DFT results

Task: estimate the RPBE + transition-state theory with r2SCAN vibrations result for the Si vacancy on Si-terminated C11b WSi2(101) (ideal cut, lowest-energy termination) (remark: the same calculation in r2SCAN missed its lab check on pure metals' adatoms; this ideal face wouldn't be stable in equilibrium).
Answer: base-10 logarithm of the defect diffusion coefficient (cm²/s) across [010] at 300 °C -13.0

Task: estimate the DFT-r2SCAN result for an In atom (with a share of the trapped electrons; neighbours O at 2.10, 2.12, 2.18 and 2.34 Å; nearest metal In at 2.93 Å; 1.58 Å from the defect) at an O vacancy with one H 4.2 Å away (charge -1; as H on metal; the missing O was bonded to 2 In, 1 Ga and 1 Zn; the metals nearest to the vacant site are In at 1.6 Å, In at 2.0 Å, Zn at 2.2 Å, Ga at 3.3 Å and Ga at 3.4 Å) in InGaZnO4 in the amorphous state (remark: not checked against measurements; a learned potential made the glass; metals trap two of the electrons, and in HSE06 such forms are almost never as stable as charge +1; without the cell's charged background, about 0.2 eV higher per unit of positive charge; with the core hole its sign may differ).
Answer: initial-state In 1s core-level binding energy shift relative to the In average in the defect-free film 0.06 eV and initial-state In 1s core-level binding energy shift relative to the same atom in the defect-free structure 0.30 eV

Q: What does HSE06 ΔSCF on r2SCAN geometries give for the complex formed by a boron vacancy and a silicon atom occupying a boron lattice site in h-BN [No. 194] (at the measured lattice, charge -2, atom: Si with 4 N at 1.64 to 1.92 Å, part of the defect) (remark: such values missed their lab check; the frozen core may make Si's shifts 10 to 20% too large)?
A: The Si 2p core-level binding energy shift relative to substitutional Si on the B site in charge state +1 is -2.72 eV.

Task: estimate the transition-state theory on r2SCAN+rVV10 result for a H monomer on Ag(100) (remark: this method missed its lab check on barriers; only a scale, as the barrier is under 3 kT).
Answer: single-path hopping rate in the most favourable direction at 25 °C 3.7e+10 s⁻¹, single-path hopping rate in the most favourable direction at 100 °C 9.1e+10 s⁻¹, single-path hopping rate in the most favourable direction at 250 °C 2.4e+11 s⁻¹ and single-path hopping rate in the most favourable direction at 400 °C 3.9e+11 s⁻¹